When P on C's site next to interstitial O in 4H-SiC in P63mc (4H polytype, charge 0, spin 1/2, on the quasi-cubic site of C, about C1 symmetry, nucleus: Si with 4 C at 1.88 to 1.90 Å, 2.69 Å from the atom with the most spin) is calculated with DD-PBE0 on HSE06 geometries (remark: this charge is never the stable one; probably depends on the cell's size; sensitive to the k-mesh), the Voronoi spin population of the atom is 0.045 electrons.
We ran DD-PBE0 on HSE06 geometries on the complex formed by substitutional Se and substitutional Bi in Si-I (charge 0, spin 1/2, about C3v symmetry, nucleus: Si with 4 Si at 2.34 to 2.36 Å, 5.79 Å from the atom with the most spin, mean of 3 alike) (remark: probably depends on the cell's size) and found that its Voronoi spin population of the atom is 0.006 electrons.
When Hf on La's site next to a vacancy of La in hexagonal La2O3 in P-3m1 (charge +1, spin 1/2, about C1 symmetry, nucleus: La with 7 O at 2.28 to 2.80 Å, 4.0 Å from the atom with the most spin) is calculated with PBEsol on HSE06 geometries (remark: a lower, rearranged state exists), the Voronoi spin population of the atom is -0.001 electrons.
We ran r²SCAN on HSE06 geometries on the complex formed by a substitutional Ti impurity at the Hf site and a substitutional C impurity at the O site in baddeleyite-type HfO2 (charge +1, spin 1/2, on the O site with 3 Hf at a mean 2.08 Å, about C1 symmetry, nucleus: O with 2 Hf at 2.01 to 2.02 Å and 1 Ti at 2.23 Å, 2.59 Å from the atom with the most spin) (remark: this charge is never the stable one) and found that its Voronoi spin population of the atom is 0.042 electrons.